Calculations on La₂NiZn₃Ge₄ [P4̄m2] with DFT (r2SCAN) yield a real part of the dielectric constant at a wavelength of 633 nm of -4.6 and an optical dielectric constant (imaginary part, 633 nm) of 23. Calculations on La₂Pd₄Al₃ [Cmce] with DFT (r2SCAN) yield a real part of the dielectric constant at a wavelength of 633 nm of -2.9 and an optical dielectric constant (imaginary part, 633 nm) of 16. Calculations on YNi₄P₂ [P4₂/mnm] with DFT (r2SCAN) yield a real part of the dielectric constant at a wavelength of 633 nm of -3.2 and an optical dielectric constant (imaginary part, 633 nm) of 14. With DFT (r2SCAN), we obtain for La₅Sn₃P [P6₃/mcm] a real part of the dielectric constant at a wavelength of 633 nm of 8.9 and an optical dielectric constant (imaginary part, 633 nm) of 16.